Calculated properties

When the 2D heterostructure PtO2/HfNCl is calculated with r²SCAN+rVV10 with HSE06 band edges (remark: this method failed a lab check: barrier for holes), the valence band offset (HfNCl relative to PtO2) is 0.795 eV.
When MAX-phase Ti2AlN (0001)/trigonal Si3N4 (10-10) is calculated with r²SCAN+rVV10 (remark: this method failed a lab check: work of separation), the work of separation is 4.53 J m⁻².
When the cubic MgAl2O4 (110)/tetragonal MnF2 (100) interface is calculated with r²SCAN+rVV10 with HSE06 band edges, the valence band offset (MgAl2O4 relative to MnF2) is -0.77 eV and the conduction band offset (MgAl2O4 relative to MnF2) is 1.68 eV.
When Si substituting for Al, Ga or In at the In0.5Al0.5As/In0.5Ga0.5As(001) interface (1.44×10¹⁴ atoms/cm²) is calculated with r²SCAN, the energy at the In site in the second atomic layer of In0.5Ga0.5As relative to the main interface site is 0.02 eV, the energy difference ΔE (Al site in the bulk-like region of In0.5Al0.5As minus main interfacial site) is 0.30 eV and the energy difference ΔE (In site in the bulk-like region of In0.5Al0.5As minus main interfacial site) is 0.23 eV.
We ran r²SCAN on Dy on CdZnTe2(001) and found that its interfacial energy γ is -1.90 J m⁻².
We ran r²SCAN+rVV10 on rhombohedral Sb (0001)/stannite Cu2CdGeTe4 (110) (remark: this method failed a lab check: work of separation) and found that its work of separation is 0.37 J m⁻².
We ran HSE06 on boron occupying Ge or Si lattice sites at the interface of Si0.5Ge0.5 on (110)-oriented silicon (1.19×10¹⁴ atoms/cm²) (remark: the alloy is an ordered stand-in) and found that its ΔE vs. main interface site (Si site, Si interior) is 0.25 eV, its energy at the Si site in the second atomic layer of Si0.5Ge0.5 relative to the main interface site is 0.00 eV, its energy at the Ge site in the second atomic layer of Si0.5Ge0.5 relative to the main interface site is 0.01 eV and its energy difference ΔE (Ge site in the bulk-like region of Si0.5Ge0.5 minus main interfacial site) is -0.09 eV.
When the W/Ga2AsP (001) contact is calculated with r²SCAN, the interfacial energy γ is 1.95 J m⁻².
We ran r²SCAN+rVV10 on R-3m Sb2Te3(0001) on I-42d CuAlS2(110) and found that its work of separation is 0.28 J m⁻², its shortest interatomic distance across the interface is 2.83 Å and its interfacial dipole energy is -0.87 eV.
We ran r²SCAN+rVV10 on Os (0001) in contact with Sc2O3 (110) (remark: this method failed a lab check: a work of adhesion's change between two substrates) and found that its work of separation is 1.62 J m⁻², its work of adhesion (capped at twice the metal surface energy) is 1.62 J m⁻² and its Young–Dupré contact angle is 124 deg.
We ran r²SCAN+rVV10 on hexagonal LaCu2 (0001)/monoclinic Bi2O3 (010) and found that its shortest interatomic distance across the interface is 2.26 Å and its interfacial dipole energy is -0.50 eV.
When AuCu on AlGaN2(10-10) is calculated with r²SCAN with HSE06 band edges (remark: this method failed its lab check), the Schottky barrier height for electrons is 2.14 eV and the Schottky barrier height for holes is 2.05 eV.